{"compound": "one bismuth atom adsorbed on a 1T-phase PtSe2 monolayer", "method": "r2SCAN+rVV10", "remark": "this method missed its lab check on barriers", "lowest hopping diffusion barrier [eV]": 0.190}
{"compound": "one Au atom adsorbed on the W(110) slab with an applied equibiaxial tensile strain of 1.5%", "method": "r2SCAN+rVV10", "remark": "not checked against measurements", "lowest hopping diffusion barrier [eV]": 0.262}
{"compound": "isolated Zn adatom on single-layer MoTe2", "method": "rev-vdW-DF2", "remark": "the same calculation in r2SCAN+rVV10 missed its lab check on barriers", "lowest hopping diffusion barrier [eV]": 0.019}
{"compound": "single W adatom on Ru(0001) with Ti in a quarter of its top layer", "method": "r2SCAN+rVV10", "remark": "not checked against measurements; the added element's arrangement is assumed", "lowest hopping diffusion barrier [eV]": 1.820}
{"compound": "Zr monomer on Re(0001)", "method": "r2SCAN+rVV10", "remark": "this method missed its lab check on barriers", "lowest hopping diffusion barrier [eV]": 0.246}
{"compound": "single Ta atom adsorbed on clean TaC(100)", "method": "RPBE", "remark": "the same calculation in r2SCAN+rVV10 missed its lab check on barriers", "lowest hopping diffusion barrier [eV]": 0.422}
{"compound": "Si monomer on Al(110)", "method": "r2SCAN+rVV10", "remark": "this method missed its lab check on barriers", "lowest hopping diffusion barrier [eV]": 0.814, "hopping barrier in the direction with the second-lowest diffusion barrier [eV]": 1.009, "exchange-mechanism migration barrier of the adatom at the surface [eV]": 0.953}
{"compound": "a single Cu adatom on Ag(100)", "method": "DFT-PBEsol", "remark": "the same calculation in r2SCAN+rVV10 missed its lab check on barriers", "lowest hopping diffusion barrier [eV]": 0.743, "exchange-mechanism migration barrier of the adatom at the surface [eV]": 0.560}
{"compound": "one Al atom adsorbed on the Rh(111) slab with an applied equibiaxial tensile strain of 1.5%", "method": "RPBE", "remark": "not checked against measurements", "lowest hopping diffusion barrier [eV]": 0.207}
{"compound": "Si monomer on Os(0001)", "method": "RPBE", "remark": "the same calculation in r2SCAN+rVV10 missed its lab check on barriers", "lowest hopping diffusion barrier [eV]": 0.375}
{"compound": "single Al adatom on Si(100)-(2×1), with one OH and one H on each dimer, and every OH on the same side of the row", "method": "HSE06//r2SCAN+rVV10", "remark": "the same calculation in r2SCAN+rVV10 missed its lab check on barriers; the adatom is only metastable, as it can react with the surface; may depend on the cell and k-mesh", "lowest hopping diffusion barrier [eV]": 0.576, "hopping barrier in the direction with the second-lowest diffusion barrier [eV]": 0.670}
{"compound": "single Fe atom adsorbed on clean AlN(10-10)", "method": "r2SCAN+rVV10", "remark": "this method missed its lab check on barriers; a lower route may have been missed", "lowest hopping diffusion barrier [eV]": 0.333}
{"compound": "a single W adatom on Ti(0001) under 3% of biaxial compression", "method": "r2SCAN+rVV10", "remark": "not checked against measurements; functionals disagree on its spin; the clean slab's structure differs between functionals", "lowest hopping diffusion barrier [eV]": 0.022}
{"compound": "single W adatom on Cu(111) with Ge in a quarter of its top layer", "method": "r2SCAN+rVV10", "remark": "not checked against measurements; the adatom is metastable, as it's lower once it enters or rearranges the surface; functionals disagree on its spin; the added element's arrangement is assumed", "lowest hopping diffusion barrier [eV]": 0.089, "exchange-mechanism migration barrier of the adatom at the surface [eV]": 0.151}
{"compound": "Ir monomer on Mo(100)", "method": "DFT-PBEsol", "remark": "the same calculation in r2SCAN+rVV10 missed its lab check on barriers", "lowest hopping diffusion barrier [eV]": 1.423, "exchange-mechanism migration barrier of the adatom at the surface [eV]": 1.030}
{"compound": "single Ge adatom on the diamond(111)–H surface at full termination, one H per top C site", "method": "rev-vdW-DF2", "remark": "the same calculation in r2SCAN+rVV10 missed its lab check on barriers; the search for paths was incomplete", "lowest hopping diffusion barrier [eV]": 0.045}